- RhCl(CO)2(ads) → Rh(CO)2(ads) + Cl(ads) on RhSi(011) (MnP structure, b < a < c), Si termination, Si precoverage 12.6 nm⁻², 1.58 nm² cell: optB88-vdW//rev-vdW-DF2 (remark: the same calculation in rev-vdW-DF2 missed its lab check on clean surfaces' barriers; the saddle has no imaginary mode on a rigid slab; the search may have missed a lower arrangement of the layer; the saddle is mainly another motion than the bond's breaking) ETS − E(gas-phase reactant) -2.99 eV, change in apparent activation energy relative to the clean surface, both measured from the gas phase 0.37 eV
- amorphous In-Zn-O with In:Zn = 1:1, O atom (bonded to 4 In; 2.96 Å from the defect) at interstitial H (charge +1; as a hydroxyl; nearest metals Zn at 2.5 Å, In at 2.6 Å, In at 2.6 Å, In at 2.7 Å and In at 3.1 Å): r²SCAN (remark: such values missed their lab check; a learned potential made the glass; includes a lasting rearrangement of the glass) ¹⁷O quadrupole coupling constant (C_Q) 1.78 MHz, ηQ 0.85
- α-quartz silicon(IV) oxide, Os_Si center, charge +2, spin 1, about C2 symmetry, nucleus: Si with 4 O at 1.58 to 1.72 Å, 3.27 Å from the atom with the most spin, mean of 2 alike: r2SCAN on HSE06 geometries (remark: the ground state is unsure; the isotropic part lacks core polarization) ²⁹Si a_iso -4.60 MHz, anisotropic part b of the silicon-29 hyperfine interaction (where A∥ = a + 2b) -0.95 MHz
- amorphous In-Zn-O with In:Zn = 5:1, In atom (bonded to 5 O; to 6 O without the defect; 2.52 Å from the defect) at an O vacancy (charge +2; the missing O was bonded to 4 In; nearest metals In at 2.4 Å, In at 2.4 Å, In at 2.5 Å, In at 2.6 Å and Zn at 3.7 Å): LAK on r2SCAN geometries (remark: such values missed their lab check, which had only other elements; a learned potential made the glass) ¹¹⁵In quadrupole coupling C_Q (eQV_zz/h) 295 MHz
- TiSi2 (space group Cmcm), interstitial He, most stable site, He next to 5 Si, He taken from He gas: r²SCAN (remark: not checked against measurements) energy of solution ΔE_sol (ZPE not included) 4.10 eV, solution energy E_sol including zero-point energy 4.23 eV
- CaF2 (space group Fm-3m), Zr on Ca's site: r²SCAN nearest-neighbour distance dNN of Zr (neighbour: F), charge -2 2.34 Å, Zr dopant offset from the lattice site at q = -2 0.30 Å
- amorphous Ga-Zn oxide (Ga:Zn = 1:2), O atom (bonded to 1 Ga and 3 Zn; 2.82 Å from the defect) (the lower in coupling of 2 such) at an O vacancy (charge 0; the missing O was bonded to 4 Zn; nearest metals Zn at 1.5 Å, Zn at 1.6 Å, Zn at 1.9 Å, Zn at 2.2 Å and Zn at 3.1 Å): r²SCAN (remark: such values missed their lab check; a learned potential made the glass) ¹⁷O quadrupole coupling constant (C_Q) -3.29 MHz, ηQ 0.84
- SnO2 with an amorphous structure, one triplet O2 molecule, at one cell's bottleneck, in a ring of 5 Sn and 5 O atoms, centred 1.43 Å from the nearest atom of the undisturbed glass, closest contact O to O 2.15 Å, at the transition state: r2SCAN+rVV10 (remark: a learned potential made the glass; the search can miss sites where the gas takes an electron or reacts) harmonic wavenumber ν̃ of the highest-frequency guest mode in a rigid glass matrix 1360 cm^-1, 2nd highest harmonic frequency of the guest (host atoms fixed) 370 cm^-1, 3rd highest harmonic eigenfrequency of the guest with the glass immobilised 320 cm^-1, 4th largest harmonic wavenumber of the guest species with the host immobilized 250 cm^-1, 5th largest harmonic wavenumber of the guest species with the host immobilized 200 cm^-1
- amorphous In-Ga-Zn oxide (In:Ga:Zn = 1:1:2), O atom (bonded to 1 In and 3 Zn; 3.28 Å from the defect) at interstitial H (charge +1; as a hydroxyl; nearest metals Zn at 2.3 Å, Zn at 2.4 Å, Ga at 2.8 Å, Zn at 3.1 Å and Ga at 3.2 Å): r²SCAN (remark: such values missed their lab check; a learned potential made the glass) ¹⁷O quadrupole coupling constant (C_Q) -2.49 MHz, ηQ 0.56
- B3 aluminium arsenide, H_i–Vac_Al pair, charge -2, atom: As with 3 Al at 2.40 to 2.41 Å, 2.3 Å from the defect: HSE06 ΔSCF on r2SCAN geometries (remark: such values missed their lab check; one k-point can split like atoms by about 0.3 eV) As 3d core-level shift relative to the perfect crystal -1.46 eV
- surface obtained by adding 13.5 F atoms per nm² to pristine Si(100) with tilted dimers in p(2×2) order, one impact of a neutral 25 eV Xe atom, incident along the normal, on a line that passes 0.72 Å from F 1.0 Å above the top and 1.81 Å from Si 0.2 Å below the top, slab at 0 K: r2SCAN molecular dynamics (remark: one trajectory, not a mean) largest depth attained by Xe along the inward normal from the uppermost host atom (negative above it) 1.92 Å, minimum over time of the distance from the projectile to the nearest F atom 1.94 Å, minimum over time of the distance from the projectile to the nearest Si atom 2.35 Å
- CH adsorbed on (110)-oriented, Al/Co-terminated CoAl after prior adsorption of 4.4 CO per nm², 0.91 nm² cell: rev-vdW-DF2 sum of net atomic Bader charges over the adsorbate -0.87 e, adsorption-induced work function change -0.15 eV, highest harmonic vibrational frequency of the adsorbate 2982 cm^-1
- a-ZrO2 on a-Al2O3, O atom (bonded to 4 Zr at 2.11 to 2.36 Å; 2.2 Å from the defect's centre; 5.9 Å into the amorphous ZrO2 from the interface) at an O vacancy (charge +1; spin moment 1 μB; 5.6 Å into the amorphous ZrO2 from the interface) in a stack: PBEsol ΔSCF on HSE06 geometries (remark: atoms' shifts narrowly missed their lab check; one small model of the interface; includes a wider rearrangement of the stack) O 1s core-level shift in the initial-state approximation, relative to the average for atoms inside the amorphous ZrO2 in the absence of the defect 0.64 eV, core-hole screening part of the oxygen 1s XPS peak shift from the mean position inside the defect-free amorphous ZrO2 layer -0.06 eV
- polar Pca2₁ HfO2 containing Ho on 12.5% of cation sites together with compensating O-site vacancies on 3.12% of O sites, stress-free, one quasi-random Hf28Ho4O62 cell, single domain, axis 1 the long one and 3 along the polarization as counted from fluorite: r2SCAN+rVV10 (remark: not checked against measurements) piezoelectric strain constant d33 -1.2 pm/V, piezoelectric strain constant d31 2.3 pm/V, piezoelectric strain constant d32 -3.3 pm/V, piezoelectric strain constant d15 4.5 pm/V, piezoelectric strain constant d24 8.3 pm/V, d33,f with in-plane substrate clamping, along c -1.62 pm/V
- hydroxylated (001)-oriented monoclinic ZrO2 surface with 7.5 × 10¹⁴ bridging OH/cm², gain peak (mostly the O-H stretch of hydrogen-bonded OH bonded to two Zr; the lower in wavenumber of 2 such) in the infrared difference spectrum (after less before, reacting groups only, field normal to the surface, 20 cm-1 line width) of the step O-H* + SiMe3(NMe2) → O-SiMe3* + HNMe2, 1.1 nm² cell: r2SCAN+rVV10 (remark: such values missed their lab check in r2SCAN+rVV10; the product may have lower forms) wave number (harmonic) 3373 cm^-1
- SiC (carborundum) (space group #186), interstitial lithium atom at a (0001) single Shockley fault (1SSF) with (3,1) stacking, 4H polytype, Zhdanov numbers counted towards the Si face, charge +1: r2SCAN (VASP) (remark: not checked against measurements; uncertain by about 0.005 eV from the potential step across the fault) segregation energy at the lowest site near the fault centre, negative if bound, from the lower-energy side of the polar fault 0.015 eV
- molybdenite (molybdenum(IV) sulfide) (space group #194), Se_S–N_S pair, 2H polytype, at the measured lattice, charge 0, C1 symmetry: GGA-PBEsol average distance between the defect N atom and 3 neighboring Mo atoms 2.001 Å
- ordered In0.25Al0.75As (space group #215), Te_As center, an ordered alloy: HSE nearest-neighbour distance dNN of Te (neighbour: Al), charge +1 2.69 Å, Te dopant offset from the lattice site at q = +1 0.02 Å
- polar Pca2₁ ZrO2 with cation-site fractions of 6.25% Mg and 6.25% W, stress-free, one quasi-random Zr28Mg2W2O64 cell, single domain, axis 1 the long one and 3 along the polarization as counted from fluorite: r²SCAN (remark: not checked against measurements) e33 -1.81 C/m², e31 -2.90 C/m², e32 -2.11 C/m², e15 -0.43 C/m², e24 0.70 C/m²
- amorphous InGaZnO4 with 6.9 OH per nm², band of the bend of OH bonded to Ga (the higher in wavenumber of 2 such; one mode per cell) at the reacting site before the step O-H* + TiCl4 → O-TiCl3* + HCl, 1.2 nm² cell: rev-vdW-DF2 (remark: such values missed their lab check in r2SCAN+rVV10; one small patch, and a learned potential made the glass) wave number (harmonic) 872 cm^-1
- iodine loss from adsorbed SiBr2I2 (SiBr2I2* → SiBr2I* + I*) on the Mo/Si-terminated (110) slab of tetragonal MoSi2: r2SCAN+rVV10//rev-vdW-DF2 (remark: not checked against measurements) surface reaction energy ΔE, each adsorbate in its own cell -0.73 eV
- an adlayer of Cp on Al/Cu-terminated η2-CuAl(001) (axes b < c < a), 1.23 nm² cell: r2SCAN+rVV10//rev-vdW-DF2 (remark: not checked against measurements) mean energy of formation per adsorbate from CH4(g) and H2(g) at 5.7 per nm² 6.70 eV
- GaN(10-10) with one NH2 on each top Ga and one H on each top N, after 6.1 NH2 per nm² are replaced by Br, removal of one surface atom as GaBr3(g), 0.99 nm² cell: HSE06//r2SCAN+rVV10 (remark: not checked against measurements; an upper bound) removal energy at the easiest site found, with any ligands taken from the surface 3.95 eV
- O vacancy near the amorphous Y2O3/amorphous SiO2 interface, 5.6 Å into the amorphous SiO2 from interface 1, at a site bonded to 2 Si: HSE (remark: one site in one model; a metastable level; includes a wider rearrangement of the stack; this method missed its lab check) thermodynamic charge-state transition energy (+1/0) measured from the valence band top of amorphous Y2O3 0.65 eV, conduction band minimum of amorphous Y2O3 minus the (+1/0) charge transition level 4.50 eV, thermodynamic charge-state transition energy (+1/0) measured from the valence band top of amorphous SiO2 2.08 eV, conduction band minimum of amorphous SiO2 minus the (+1/0) charge transition level 5.39 eV
- bare Ge(100), with buckled dimers (p(2×2)), C atom (bonded to 3 H and N; one of 8 alike) of intact adsorbed Ti(NMe2)4, coverage 0.78 per nm²: PBEsol ΔSCF on r2SCAN+rVV10 geometries (remark: its lab check passed, but had no case like this) C 1s BE (vs. E_vac of the adsorbate-free surface, one-point calibration to experiment) 290.61 eV
- hydroxylated wurtzite ZnO(0001), with 5.6 bridging OH per nm², adsorbed product of the step O-H* + Ga(NMe2)3 → O-Ga(NMe2)2* + HNMe2, coverage 0.92 per nm²: r2SCAN on r2SCAN+rVV10 geometries (remark: the slab has an unscreened polarization field; the product may have lower forms) vacuum-level shift upon adsorption (vs. the adsorbate-free surface) 1.40 eV
- sapphire (aluminium oxide), Si_Al–C_Al pair, charge +1, spin 1/2, about C3 symmetry, nucleus: Si with 6 O at 1.77 to 1.87 Å, part of the defect, 3.58 Å from the atom with the most spin: HSE (remark: the isotropic part lacks core polarization) ²⁹Si principal hyperfine coupling constant (smallest in magnitude) -0.46 MHz, middle principal silicon-29 HFC value by magnitude -0.46 MHz, ²⁹Si principal hyperfine coupling constant of largest magnitude -1.22 MHz
- OH-covered monoclinic HfO2(-111) (2.3 terminal OH nm⁻², 2.3 bridging OH nm⁻²), band of the skeletal bend at CH bonded to two C (mixed with the C-C stretch of CH bonded to two C; C-N stretch of NH bonded to C and Hf; the highest in wavenumber of 3 such; one mode per cell) at the reacting site after the step OH* + aniline → NHPh* + H2O, 1.3 nm² cell: GGA-PBEsol (remark: such values missed their lab check in r2SCAN+rVV10; the product may have lower forms) wave number (harmonic) 842 cm^-1
- β-Si3N4(0001) with 6.0 NH2 and 6.0 NH per nm², band of the antisymmetric N-C stretch of CH3 bonded to N (mixed with the rock of CH3 bonded to N; 2 modes per cell) at the reacting site after the step N-H* + HfCp(NMe2)3 → N-Hf(C5H5)(NMe2)2* + HNMe2, 1.5 nm² cell: GGA-PBEsol (remark: not checked against measurements; the product may have lower forms; rough, from few k-points) in-plane infrared intensity Ix + Iy per cell 74 km/mol
- Zn(C2H5)2 adsorbed on Mo(110) precovered with 3.6 N(CH3)2 per nm², 1.12 nm² cell: rev-vdW-DF2 (remark: the layer rearranges into a higher form than its reference, and a lower one may exist; an adsorbed state may be short-lived) sum of net atomic Bader charges over the adsorbate -0.48 e, adsorption-induced work function change 0.30 eV, highest harmonic vibrational frequency of the adsorbate 3004 cm^-1
- AlP (F-43m) with C on 6.25% of the Al sites (1.5×10²¹ cm⁻³), periodic array of neutral dopants, at the undoped r2SCAN lattice, no spin-orbit coupling: r²SCAN (remark: not checked against measurements) C character of the CBM 4.8 %, exchange splitting of the conduction band minimum (minority minus majority spin) 0.045 eV
- hexagonal lanthanum(III) oxide (space group #164), Hf_La–Al_La pair, charge -1: r²SCAN net atomic charge from Bader analysis for one O atom 3.6 Å from the center of the defect -1.42 e, 2-atom average of the O net atomic charge (Bader) at 3.7 Å from the defect center -1.42 e, 2-atom average of the O net atomic charge (Bader) at 4.1 Å from the defect center -1.41 e, net atomic charge from Bader analysis for one La atom 4.3 Å from the center of the defect 2.09 e, net atomic charge from Bader analysis for one La atom 4.7 Å from the center of the defect 2.01 e, net atomic charge from Bader analysis for one O atom 5.3 Å from the center of the defect -1.42 e